PBE+D3(BJ) gives ZrTiCl8 in P2 (+1% biaxial strain in the (001) plane) (remark: doubtful) an electron band mass of 5.79 mₑ.

PW91 predicts that wurtzite GaP in P63mc has an electron band mass of 0.18 mₑ. When GaP (F-43m) is measured, the electron mass is 0.25 m_e (n-type, cyclotron mass, B along [100], pulsed-field cyclotron resonance).

PBE predicts that Ga3Al2As5 in I-4m2, #119 has an electron band mass of 0.05 mₑ.

PBE gives PbFe2SnO6 in R3, #146 an electron band mass of 1.03 mₑ.